Calculated properties

We ran r2SCAN on S on the Se site (S_{Se}) (next to 3 Be and 1 Mg) in MgBe2Se3 (Cc) (S doping level: 4.17%) and found that its computed widest gap near the Fermi level is 3.168 eV and its computed gap between filled and empty levels is 3.168 eV.
We ran r2SCAN on Sn8GeSi7 (P-4) and found that its computed widest gap near the Fermi level is 0.293 eV and its computed gap between filled and empty levels is 0.293 eV.
When N on the P site (N_{P}) (site 3 of 3) in In5GaP3As3 (Pmm2) (sublattice concentration 1/6) is calculated with HSE06, the computed widest gap near the Fermi level is 0.542 eV and the computed gap between filled and empty levels is 0.542 eV.
When S on the Se site (S_{Se}) (6-fold site) in CsCuZrSe3 (Cmcm) (sublattice concentration 1/18) is calculated with HSE06, the computed widest gap near the Fermi level is 1.078 eV and the computed gap between filled and empty levels is 1.078 eV.
We ran r2SCAN on Ge on the P site (Ge_{P}) (site 3 of 3) in In3Al2P3Sb2 (Cm) (sublattice concentration 1/9) and found that its computed widest gap near the Fermi level is 0.821 eV and its computed gap between filled and empty levels is 0.000 eV.
When Cs2NbOCl5 (I4mm) is calculated with HSE06, the computed widest gap near the Fermi level is 3.472 eV and the computed gap between filled and empty levels is 3.472 eV.
When a neutral Te vacancy (site 6 of 7) in Cd3Zn4Te7 (R3m) (42-atom cell) is calculated with HSE06, the computed widest gap near the Fermi level is 1.674 eV and the computed gap between filled and empty levels is 1.674 eV.
When Zn on the Mg site (Zn_{Mg}) in Mg2C3 (magnesium sesquicarbide) (C2/m) (sublattice concentration 1/24) is calculated with HSE06, the computed widest gap near the Fermi level is 2.381 eV and the computed gap between filled and empty levels is 2.381 eV.